Computed values

about 10 Å of melt-quenched Ti$_{3}$SiN$_{4}$ sandwiched between fcc Cu(111) contacts, the lowest in energy of 3 small samples, listed from the bottom up, close-packed rows parallel, the two leads aligned; RPBE (remark: the same calculation in r2SCAN missed its lab check; a learned potential made the glass); rigid work of separation at the weakest rigid cut 1.33 J m⁻²; work of separation with relaxation, at the weakest rigid cut 0.75 J m⁻²; rigid work of separation between the lower Cu and the Ti$_{3}$SiN$_{4}$ 2.02 J m⁻²; rigid W$_{sep}$ at the Ti$_{3}$SiN$_{4}$/upper Cu interface 1.33 J m⁻²
the fcc Rh(111) / about 5 Å of melt-quenched TaN / fcc Rh(111) junction, the lowest in energy of 3 small samples, listed from the bottom up, close-packed rows parallel, the two leads aligned; GGA-PBEsol (remark: the same calculation in r2SCAN missed its lab check; a learned potential made the glass); rigid work of separation at the weakest rigid cut 4.08 J m⁻²; work of separation with relaxation, at the weakest rigid cut 3.91 J m⁻²; rigid work of separation between the lower Rh and the TaN 5.77 J m⁻²; rigid W$_{sep}$ at the TaN/upper Rh interface 5.17 J m⁻²
bcc molybdenum (110) junction with an approximately 4 Å thick melt-quenched MoO$_{2}$ film at the interface, the lowest in energy of 3 small samples, listed from the bottom up, close-packed rows parallel; GGA-PBEsol (remark: the same calculation in r2SCAN missed its lab check; a learned potential made the glass; the film has reacted with the leads); rigid work of separation at the weakest rigid cut 2.50 J m⁻²; work of separation with relaxation, at the weakest rigid cut 0.54 J m⁻²; rigid work of separation between the lower Mo and the MoO$_{2}$ 4.98 J m⁻²; rigid W$_{sep}$ at the MoO$_{2}$/upper Mo interface 8.52 J m⁻²
the bcc Mo(110) / about 10 Å of melt-quenched W2N / bcc Mo(110) junction, the lowest in energy of 3 small samples, listed from the bottom up, close-packed rows parallel; RPBE (remark: the same calculation in r2SCAN missed its lab check; a learned potential made the glass; the film has reacted with the leads); rigid work of separation at the weakest rigid cut 4.17 J m⁻²; work of separation with relaxation, at the weakest rigid cut 3.11 J m⁻²; rigid work of separation between the lower Mo and the W$_{2}$N 4.26 J m⁻²; rigid W$_{sep}$ at the W$_{2}$N/upper Mo interface 4.81 J m⁻²
hcp Ru(0001) / about 10 Å of melt-quenched Ta / hcp Ru(0001) junction, mean of 3 small samples, listed from the bottom up, close-packed rows parallel; r²SCAN (remark: this method missed its lab check; a learned potential made the glass; it has moments that may be an artifact); rigid work of separation at the weakest rigid cut 5.08 J m⁻²
bcc tungsten (110) junction with an approximately 7 Å thick melt-quenched WO$_{2}$ film at the interface, the lowest in energy of 3 small samples, listed from the bottom up, close-packed rows parallel; GGA-PBEsol (remark: the same calculation in r2SCAN missed its lab check; a learned potential made the glass; the film has reacted with the leads); rigid work of separation at the weakest rigid cut 2.53 J m⁻²; work of separation with relaxation, at the weakest rigid cut 1.15 J m⁻²; rigid work of separation between the lower W and the WO$_{2}$ 6.69 J m⁻²; rigid W$_{sep}$ at the WO$_{2}$/upper W interface 6.69 J m⁻²
the C54 TiSi2(001) / about 5 Å of melt-quenched TiN / C54 TiSi2(001) junction, mean of 3 small samples, listed from the bottom up, close-packed rows parallel, with a the shortest axis and c the longest; r²SCAN (remark: this method missed its lab check; a learned potential made the glass; the film has reacted with the leads; it has moments that may be an artifact); rigid work of separation at the weakest rigid cut 3.43 J m⁻²
CsCl-type RuAl(110) / about 10 Å of melt-quenched TiN / CsCl-type RuAl(110) junction, the lowest in energy of 3 small samples, listed from the bottom up, close-packed rows parallel; RPBE (remark: the same calculation in r2SCAN missed its lab check; a learned potential made the glass); rigid work of separation at the weakest rigid cut 3.42 J m⁻²; work of separation with relaxation, at the weakest rigid cut 2.00 J m⁻²; rigid work of separation (between the lower RuAl and the TiN) 3.59 J/m²; rigid work of separation (between the TiN and the upper RuAl) 3.42 J/m²
about 10 Å of melt-quenched W$_{2}$C sandwiched between fcc Cu(111) contacts, the lowest in energy of 3 small samples, listed from the bottom up, close-packed rows parallel, the two leads twinned; r²SCAN (remark: this method missed its lab check; a learned potential made the glass); rigid work of separation at the weakest rigid cut 3.12 J m⁻²; work of separation with relaxation, at the weakest rigid cut 2.85 J m⁻²; rigid work of separation between the lower Cu and the W$_{2}$C 3.24 J m⁻²; rigid W$_{sep}$ at the W$_{2}$C/upper Cu interface 3.34 J m⁻²
the CsCl-type RuAl(110) / about 10 Å of melt-quenched Ta3SiN2 / CsCl-type RuAl(110) junction, the lowest in energy of 3 small samples, listed from the bottom up, close-packed rows parallel; r²SCAN (remark: this method missed its lab check; a learned potential made the glass; it has moments that may be an artifact); rigid work of separation at the weakest rigid cut 4.35 J m⁻²; work of separation with relaxation, at the weakest rigid cut 4.27 J m⁻²; rigid work of separation (between the lower RuAl and the Ta3SiN2) 4.54 J/m²; rigid work of separation (between the Ta3SiN2 and the upper RuAl) 4.47 J/m²
the fcc Cu(111) / about 10 Å of melt-quenched Ta / fcc Cu(111) junction, the lowest in energy of 3 small samples, listed from the bottom up, close-packed rows parallel, the two leads aligned; r²SCAN (remark: this method missed its lab check; a learned potential made the glass; the film is partly ordered); rigid work of separation at the weakest rigid cut 2.92 J m⁻²; work of separation with relaxation, at the weakest rigid cut 2.68 J m⁻²; rigid work of separation (between the lower Cu and the Ta) 3.72 J/m²; rigid work of separation (between the Ta and the upper Cu) 3.86 J/m²
ZrC (Fm-3m), cleavage on the (211) plane, a cut that shares one atomic plane's atoms between the two sides, with C outermost on one side and Zr on the other; r2SCAN+rVV10 on r2SCAN geometries (remark: not checked against measurements; r2SCAN probably overstates the clean faces' magnetism; this cut was chosen for its relaxed work, and a flat one may break fewer bonds); unrelaxed work of separation (both surfaces combined) 9.51 J m⁻²; peak cohesive stress in unrelaxed cleavage, approximated by the stress at r2SCAN's peak-stress opening 54.4 GPa